DFT results

When ordered Cs₁.₅K₀.₅OsO₄ in P3̄m1 is calculated with hybrid DFT (HSE06), the calculated VBM–CBM gap is 2.48 eV. We ran hybrid DFT (HSE06) on Tl₂CaCl₃F in Immm and found that its calculated VBM–CBM gap is 3.96 eV. When C32H26N2 in P-1 is calculated with r2SCAN+rVV10, the calculated VBM–CBM gap is 2.41 eV. When Y(SH)₃ in P6₃/m is calculated with hybrid DFT (HSE06), the calculated VBM–CBM gap is 3.22 eV. When LaCeGeCl₂ in P3m1 is calculated with hybrid DFT (HSE06), the calculated VBM–CBM gap is 0.75 eV. We ran DFT (r2SCAN) on Ce₂PuTaN₅ in Cmc2₁ and found that its calculated VBM–CBM gap is 0.00 eV. When PdSeF6 in R-3 is calculated with DFT (r2SCAN), the calculated VBM–CBM gap is 1.57 eV. When Tl₂PmSmSe₄ in P2/m is calculated with r2SCAN+rVV10 (remark: 4f levels left out), the calculated VBM–CBM gap is 1.33 eV.